First-principles data

h-gallium telluride, 2D sheet, 4 layers thick by PBE+D3(BJ) → mean nearest-neighbour distance 2.564 Å, thickness t measured between outermost atomic centres 30.09 Å, average layer-to-layer distance 8.357 Å
calcium metavanadate in C2/m, (110) slab, 10.3 Å thin film by PBEsol → mean nearest-neighbour distance 1.758 Å, slab thickness d between the centres of the outermost atoms 9.493 Å, minimum nearest-neighbour distance 1.630 Å